Simulation summary

According to PBEsol, As$_3$Fe$_{10}$Mg$_2$P (C2, no. 5) has an average distance from the Fe site to its first coordination shell of 2.492 Å.
At the r2SCAN level, Al$_2$Fe$_6$NP (C2/m, no. 12) shows an average distance from the Fe site to its first coordination shell of 2.067 Å.